NaPuVF6 [P-31c]
functional: r2SCAN+U shifted to the HSE06 gap
refractive index in the long-wavelength limit: 1.57
high-frequency dielectric constant: 2.46
n at 589 nm: 1.64
long-wavelength refractive-index anisotropy: 0.035
optical birefringence at 589 nm: 0.069
photon energy hν at the 1 per micron onset of direct absorption: 2.76 eV

Pr4Mn2As5 [P-3m1]
functional: DFT (r2SCAN)
stiffness matrix element C11: 133 GPa
stiffness matrix element C12: 38.0 GPa
stiffness matrix element C13: 47.0 GPa
stiffness matrix element C33: 126 GPa
stiffness matrix element C44: 57.9 GPa
stiffness matrix element C14: -16.4 GPa

Cs2PtI2Br4 [I4/mmm]
functional: r2SCAN+rVV10
size of the I NMR quadrupolar coupling CQ: 1389 MHz
highest I NQR frequency: 417 MHz
bromine electric field gradient (Vzz): 55.7 ×10²¹ V/m²
bromine electric field gradient (EFG) asymmetry parameter: 0.06
size of the Br NMR quadrupolar coupling CQ: 416 MHz
highest Br NQR frequency: 208 MHz

CuNb2S4 [P3m1]
functional: r2SCAN+rVV10
incompressibility K: 63.8 GPa

MgPtZn [Amm2]
functional: DFT (r2SCAN)
enthalpy of formation: -0.63 eV atom⁻¹

KNaNbCl6 [P-31c]
functional: r2SCAN+rVV10 shifted to the HSE06 gap
computed absorption onset relative to the band gap: 0.15 eV
photon energy hν at the 10 per micron onset of direct absorption: 4.58 eV
direct absorption coefficient at 589 nm: 0.00 per μm
photovoltaic efficiency limit of a 0.5 μm film from direct optical transitions: 8.5 %

Mg2HfFeRh4 [P4/mmm]
functional: DFT (r2SCAN)
mean imaginary dielectric constant ε₂ due to interband transitions at wavelengths of 800 to 2500 nm: 36

La8PdGe5 [I-4]
functional: DFT (r2SCAN)
DOS at the Fermi level: 0.34 per eV per atom

GdCo4B [P6/mmm]
functional: DFT (r2SCAN)
mean Bader basin volume V_Bader of Gd: 15.8 Å3
mean Bader basin volume V_Bader of Co: 12.6 Å3
mean Bader basin volume V_Bader of B: 8.4 Å3

MnAl2I6Br2 [C2/m]
functional: r2SCAN+U+rVV10
mean Bader basin volume V_Bader of Mn: 13.7 Å3
mean Bader basin volume V_Bader of Al: 6.4 Å3
mean Bader basin volume V_Bader of I: 50.0 Å3
mean Bader basin volume V_Bader of Br: 45.5 Å3

α-caesium tetraiodocadmate
functional: r2SCAN+rVV10
mean Bader basin volume V_Bader of Cs: 41.5 Å3
mean Bader basin volume V_Bader of Cd: 22.4 Å3
mean Bader basin volume V_Bader of I: 56.2 Å3

Tl3Pr2NdTe6 [C2/m]
functional: r2SCAN+rVV10 shifted to the HSE06 gap
refractive index in the long-wavelength limit: 2.99
high-frequency dielectric constant: 8.96
n at 589 nm: 3.55
long-wavelength refractive-index anisotropy: 0.008
optical birefringence at 589 nm: 0.007
photon energy hν at the 1 per micron onset of direct absorption: 2.18 eV

Rh3Sb2Te2 [P21/c]
functional: DFT (r2SCAN)
occupation n_5s per Te atom: 1.8
mean energy of the filled tellurium 5s states measured from the Fermi level: -12.22 eV
occupation n_5p per Te atom: 4.1
mean energy of the filled tellurium 5p states measured from the Fermi level: -4.06 eV

CaIrPd [Imma]
functional: DFT (r2SCAN)
N(EF) with SOC: 0.52 per eV per atom

AgVICl6 [P1]
functional: r2SCAN+rVV10
VB effective density of states at 300 K: 1.6e+20 per cm³
splitting between the top valence band and the next same-spin band: 0.22 eV
absolute energy difference between the majority- and minority-spin VBMs: 0.22 eV

Cs3La3PuTe8 [R-3m]
functional: r2SCAN+rVV10
occupation n_5f per Pu atom: 5.1
centroid of the occupied Pu 5f PDOS (E_VBM = 0): -1.23 eV
occupation n_5s per Te atom: 1.7
centroid of the occupied Te 5s PDOS (E_VBM = 0): -9.71 eV
occupation n_5p per Te atom: 4.7
centroid of the occupied Te 5p PDOS (E_VBM = 0): -1.19 eV

La2PtAg3 [Pmm2]
functional: DFT (r2SCAN)
spectral width of the indefinite-permittivity range: 0.00 eV
mean imaginary dielectric constant ε₂ due to interband transitions at wavelengths of 800 to 2500 nm: 36

TaOI2Cl [C2/m]
functional: r2SCAN+rVV10
me* (4° from c*): 2.1 m_0
electron effective mass along b: 4.6 m_0
electron effective mass me* at 4° from a: 6.9 m_0

MgPdGa [Pnma]
functional: DFT (r2SCAN)
unscreened intraband plasma energy: 5.38 eV
lowest bare plasma energy over all polarisations: 4.21 eV
position of the lowest plasmon resonance: 14.58 eV
plasmonic quality factor −ε1/ε2 at 633 nm: 0.73
solar absorptance αs (opaque): 32 %
visible light transmittance of a 10 nm film: 31 %

Ca2Rh2Cu [Immm]
functional: DFT (r2SCAN)
remark: metallic, and in good metals electrons carry most of the heat
Pugh's ductility index (B/G): 2.44
longitudinal elastic wave velocity (vl): 4.70 km s⁻¹
vt: 2.42 km s⁻¹
Debye velocity: 2.71 km s⁻¹
T_Debye: 298 K
κ_min: 0.73 W/m·K

Sr3Mg2As4 [C2/m]
functional: r2SCAN+rVV10
ε1 at 633 nm: 11
imaginary permittivity ε″ at 633 nm: 1.7

C10H14CoN2O10P2 [P21/c]
functional: r2SCAN+rVV10
mean Bader basin volume V_Bader of N: 9.8 Å3
mean Bader basin volume V_Bader of H: 4.1 Å3
mean Bader basin volume V_Bader of Co: 9.1 Å3
mean Bader basin volume V_Bader of C: 11.3 Å3
mean Bader basin volume V_Bader of P: 3.2 Å3
mean Bader basin volume V_Bader of O: 16.2 Å3

Y6RhBi2 [P-62m]
functional: r2SCAN+rVV10
remark: metallic, and in good metals electrons carry most of the heat
Pugh's ductility index (B/G): 1.89
longitudinal elastic wave velocity (vl): 3.99 km s⁻¹
vt: 2.22 km s⁻¹
Debye velocity: 2.48 km s⁻¹
T_Debye: 243 K
κ_min: 0.51 W/m·K

MoNiPt14 [P4/mmm]
functional: DFT (r2SCAN)
NN Mo–Pt separation: 2.72 Å
NN Ni–Pt separation: 2.72 Å
shortest Pt–Pt distance: 2.72 Å

Ni4Cu2Zn [C2/m]
functional: DFT (r2SCAN)
enthalpy of formation: -0.03 eV atom⁻¹

bismuth zinc oxyborate (Bi2ZnB2O7) [Pba2]
functional: DFT (r2SCAN)
occupation n_6s per Bi atom: 1.8
centroid of the occupied Bi 6s PDOS (E_VBM = 0): -8.06 eV
occupation n_6p per Bi atom: 1.3
centroid of the occupied Bi 6p PDOS (E_VBM = 0): -3.65 eV
occupation n_3d per Zn atom: 9.9
centroid of the occupied Zn 3d PDOS (E_VBM = 0): -4.27 eV

K2In2Te3 [C2/m]
functional: r2SCAN+rVV10 shifted to the HSE06 gap
computed absorption onset relative to the band gap: 0.17 eV
photon energy hν at the 10 per micron onset of direct absorption: 2.46 eV
direct absorption coefficient at 589 nm: 2.1 per μm
photovoltaic efficiency limit of a 0.5 μm film from direct optical transitions: 24.5 %

Ca5Mg4In4 [I4/m]
functional: DFT (r2SCAN)
occupation n_5s per In atom: 1.7
mean energy of the filled indium 5s states measured from the Fermi level: -5.38 eV
occupation n_5p per In atom: 3.6
mean energy of the filled indium 5p states measured from the Fermi level: -1.44 eV

LaPtAuSn2 [P21/m]
functional: DFT (r2SCAN)
N(EF) with SOC: 0.35 per eV per atom

Ca3Al2(SeO3)6 [R-3c]
functional: DFT (r2SCAN)
average volume per atom: 13.6 Å^3/atom

Au6Zn7 [R-3m]
functional: DFT (r2SCAN)
DOS at the Fermi level: 0.24 per eV per atom

Au2O2(SO4) [Pc]
functional: DFT (r2SCAN)
sulfur electric field gradient (Vzz): 0.60 ×10²¹ V/m²
sulfur electric field gradient (EFG) asymmetry parameter: 0.38
size of the S NMR quadrupolar coupling CQ: 1.01 MHz
highest S NQR frequency: 0.514 MHz